Simulation summary

Calculations on Pb2ScTaO6 in Amm2, No. 38 with r2SCAN (remark: doubtful) yield a conduction-band effective mass of 0.36 m_e. Calculations on ordered Ba0.5Sr0.5Hf0.5Ti0.5O3 in Pmm2, No. 25 with PBE yield a conduction-band effective mass of 0.70 m_e.